formula & space group & system & functional & E$_{vac}$ − E$_{F}$ [eV] \\
\hline
hexagonal Fe$_{2}$Ga$_{2}$S$_{5}$ & P6$_{3}$/mmc & (0001)-oriented surface, top layer S, then Ga & r2SCAN+rVV10 & 4.18 \\
FeB-type ThSi & - & (101)-oriented surface, top layer Th, then Si & DFT (r2SCAN) & 3.45 \\
tetragonal CuPdOSe & P4/nmm & (211)-oriented surface, top layer half a plane of Cu, then PdO & DFT (r2SCAN) & 5.08 \\
rhombohedral Hf$_{3}$MoC$_{4}$ & R$\bar{3}$m & (0001)-oriented surface, top layer half a plane of Mo, then C & DFT (r2SCAN) & 3.22 \\